First-principles data

Calculations on tetrakis(dimethylamido)hafnium adsorbed on a full inhibitor layer of C6H6 (bound by C6H6 → C6H6*; 2.5 per nm²), less one molecule per cell, on clean ruthenium (0001) surface (1.57 nm² cell) with transition-state theory on optB88-vdW//r2SCAN+rVV10 (remark: not checked against measurements; the inhibitors move aside, over an unknown barrier; with estimated vibrations) yield a 150 °C rate constant for desorption as the intact molecule, as log10(k/s⁻¹) of 11.1. With transition-state theory on ωB97M-V//r2SCAN+rVV10, we obtain for HfCl4 adsorbed on a full inhibitor layer of benzoic acid (bound by PhCOOH + NH2* → C7H5O2* + NH3; 4.3 per nm²) on amorphous Si3N4 with 4.3 NH2 and 4.3 NH per nm² (1.16 nm² cell) (remark: not checked against measurements; one patch of a glass that a learned potential made; the slab has a lower form; with estimated vibrations) a 150 °C rate constant for desorption as the intact molecule, as log10(k/s⁻¹) of 12.0 and a 250 °C rate constant for desorption as the intact molecule, as log10(k/s⁻¹) of 12.9. Calculations on tricarbonyl(trimethylenemethane)ruthenium adsorbed on a full inhibitor layer of (dimethylamino)trimethylsilane (bound by SiMe3(NMe2) + H* → SiC3H9* + C2H7N; 3.9 per nm²) on amorphous Ta2O5 with 4.7 OH per nm² (1.27 nm² cell) with transition-state theory on ωB97M-V//r2SCAN+rVV10 (remark: not checked against measurements; one patch of a glass that a learned potential made; the slab has a lower form; with estimated vibrations) yield a 150 °C rate constant for desorption as the intact molecule, as log10(k/s⁻¹) of 11.4 and a 250 °C rate constant for desorption as the intact molecule, as log10(k/s⁻¹) of 12.6. Calculations on bis(ethylcyclopentadienyl)ruthenium adsorbed on a full inhibitor layer of bis(dimethylamino)dimethylsilane (bound by SiMe2(NMe2)2 → SiC4H12N* + C2H6N*; 1.1 per nm²) on bare TiN(100) surface (1.78 nm² cell) with transition-state theory on rev-vdW-DF2//r2SCAN+rVV10 (remark: not checked against measurements; with estimated vibrations) yield a 150 °C rate constant for desorption as the intact molecule, as log10(k/s⁻¹) of 11.8. Calculations on H2 adsorbed on a full inhibitor layer of hexamethyldisilazane (bound by SiMe3(NHSiMe3) + H* → SiC3H9* + SiC3H11N; 0.7 per nm²) on methylated amorphous SiO2 (a model of SiOCH), with 2.8 Si-CH3 and 1.4 OH per nm² (1.45 nm² cell) with transition-state theory on ωB97M-V//r2SCAN+rVV10 (remark: r2SCAN+rVV10 missed its lab check on layers' densities and losses; one patch of a glass that a learned potential made; the slab may have a lower form) yield a 150 °C rate constant for desorption as the intact molecule, as log10(k/s⁻¹) of 12.9, a 250 °C rate constant for desorption as the intact molecule, as log10(k/s⁻¹) of 12.9, a 350 °C rate constant for desorption as the intact molecule, as log10(k/s⁻¹) of 12.8 and a 450 °C rate constant for desorption as the intact molecule, as log10(k/s⁻¹) of 12.8. With transition-state theory on HSE06-D3(BJ)//r2SCAN+rVV10, we obtain for dicarbonyl(methylcyclopentadienyl)(nitrosyl)molybdenum adsorbed on H-terminated Si(100)-(2×1), one H per surface dimer atom (1.18 nm² cell) (remark: not checked against measurements) a 150 °C rate constant for desorption as the intact molecule, as log10(k/s⁻¹) of 10.7, a 250 °C rate constant for desorption as the intact molecule, as log10(k/s⁻¹) of 12.0 and a 350 °C rate constant for desorption as the intact molecule, as log10(k/s⁻¹) of 12.9. Calculations on tetrakis(dimethylamido)hafnium adsorbed on a full inhibitor layer of acetylacetone (enol) (bound by Hacac → C5H7O2* + ½ H2; 2.7 per nm²) on clean tungsten (110) surface (1.48 nm² cell) with transition-state theory on rev-vdW-DF2//r2SCAN+rVV10 (remark: not checked against measurements; with estimated vibrations) yield a 150 °C rate constant for desorption as the intact molecule, as log10(k/s⁻¹) of 12.8. Calculations on pentakis(dimethylamido)tantalum adsorbed on a full inhibitor layer of acetylacetone (enol) (bound by Hacac → C5H7O2* + ½ H2; 2.7 per nm²) on clean copper (111) surface (1.48 nm² cell) with transition-state theory on optB88-vdW//r2SCAN+rVV10 (remark: not checked against measurements; with estimated vibrations) yield a 150 °C rate constant for desorption as the intact molecule, as log10(k/s⁻¹) of 10.5 and a 250 °C rate constant for desorption as the intact molecule, as log10(k/s⁻¹) of 12.2. Calculations on dicarbonyl(cyclopentadienyl)(ethyl)ruthenium adsorbed on AlN(0001) slab in which three of every four top aluminum atoms carry NH2 and the fourth carries NH3 (1.00 nm² cell) with transition-state theory on rev-vdW-DF2//r2SCAN+rVV10 (remark: not checked against measurements; the polar slab has an unscreened field) yield a 150 °C rate constant for desorption as the intact molecule, as log10(k/s⁻¹) of 12.7. Calculations on bis(ethylbenzene)molybdenum adsorbed on a full inhibitor layer of butanethiol (bound by BuSH → C4H9S* + ½ H2; 5.9 per nm²), less one molecule per cell, on clean molybdenum (110) surface (1.54 nm² cell) with transition-state theory on r2SCAN+rVV10 (remark: not checked against measurements; a structure isn't fully relaxed; with estimated vibrations) yield a 150 °C rate constant for desorption as the intact molecule, as log10(k/s⁻¹) of 12.0. Calculations on H2 adsorbed on a full inhibitor layer of butylphosphonic acid (bound by BuPO3H2 + OH* → PC4H10O3* + H2O; 3.3 per nm²) on OH-terminated amorphous HfO2 (6.7 OH nm⁻²) (1.19 nm² cell) with transition-state theory on ωB97M-V//r2SCAN+rVV10 (remark: r2SCAN+rVV10 missed its lab check on layers' densities and losses; one patch of a glass that a learned potential made) yield a 150 °C rate constant for desorption as the intact molecule, as log10(k/s⁻¹) of 11.9, a 250 °C rate constant for desorption as the intact molecule, as log10(k/s⁻¹) of 11.7, a 350 °C rate constant for desorption as the intact molecule, as log10(k/s⁻¹) of 11.6 and a 450 °C rate constant for desorption as the intact molecule, as log10(k/s⁻¹) of 11.5. Calculations on MoO2Cl2 adsorbed on a full inhibitor layer of (dimethylamino)trimethylsilane (bound by SiMe3(NMe2) + H* → SiC3H9* + C2H7N; 2.5 per nm²) on amorphous Si2N2O with 1.7 NH2, 3.4 OH and 3.4 NH per nm² (1.18 nm² cell) with transition-state theory on HSE06-D3(BJ)//r2SCAN+rVV10 (remark: not checked against measurements; one patch of a glass that a learned potential made; the slab has a lower form; with estimated vibrations) yield a 250 °C rate constant for desorption as the intact molecule, as log10(k/s⁻¹) of 12.4. Calculations on MoO2Cl2 adsorbed on OH-terminated 4H-SiC(0001) (one OH per surface Si atom) (0.98 nm² cell) with transition-state theory on HSE06-D3(BJ)//r2SCAN+rVV10 (remark: not checked against measurements; on the hexagonally stacked one of this polytype's two terraces) yield a 150 °C rate constant for desorption as the intact molecule, as log10(k/s⁻¹) of 11.5, a 250 °C rate constant for desorption as the intact molecule, as log10(k/s⁻¹) of 12.5 and a 350 °C rate constant for desorption as the intact molecule, as log10(k/s⁻¹) of 13.1. Calculations on MoO2Cl2 adsorbed on a full inhibitor layer of (diethylamino)trimethylsilane (bound by SiMe3(NEt2) + H* → SiC3H9* + C4H11N; 2.7 per nm²) on OH-terminated amorphous Al2O3 (7.2 OH nm⁻²) (1.11 nm² cell) with transition-state theory on HSE06-D3(BJ)//r2SCAN+rVV10 (remark: not checked against measurements; one patch of a glass that a learned potential made; the slab has a lower form; with estimated vibrations) yield a 250 °C rate constant for desorption as the intact molecule, as log10(k/s⁻¹) of 11.9. With transition-state theory on ωB97M-V//r2SCAN+rVV10, we obtain for H2 adsorbed on a full inhibitor layer of (dimethylamino)trimethylsilane (bound by SiMe3(NMe2) + H* → SiC3H9* + C2H7N; 3.4 per nm²) on OH-terminated amorphous TiO2 (4.1 OH nm⁻²) (1.46 nm² cell) (remark: r2SCAN+rVV10 missed its lab check on layers' densities and losses; one patch of a glass that a learned potential made) a 150 °C rate constant for desorption as the intact molecule, as log10(k/s⁻¹) of 12.9, a 350 °C rate constant for desorption as the intact molecule, as log10(k/s⁻¹) of 13.1 and a 450 °C rate constant for desorption as the intact molecule, as log10(k/s⁻¹) of 13.1. With transition-state theory on optB88-vdW//r2SCAN+rVV10, we obtain for HfCl4 adsorbed on a full inhibitor layer of aniline (bound by aniline → C6H6N* + ½ H2; 4.3 per nm²) on bare NiAl(110) surface (0.92 nm² cell) (remark: not checked against measurements; with estimated vibrations) a 150 °C rate constant for desorption as the intact molecule, as log10(k/s⁻¹) of 11.8 and a 250 °C rate constant for desorption as the intact molecule, as log10(k/s⁻¹) of 12.7. With transition-state theory on rev-vdW-DF2//r2SCAN+rVV10, we obtain for MoO2Cl2 adsorbed on a full inhibitor layer of butanethiol (bound by BuSH → C4H9S* + H*; 5.1 per nm²) on clean (001) surface of C54-TiSi2 (1.57 nm² cell) (remark: not checked against measurements; the slab has a lower form; with estimated vibrations) a 250 °C rate constant for desorption as the intact molecule, as log10(k/s⁻¹) of 12.3.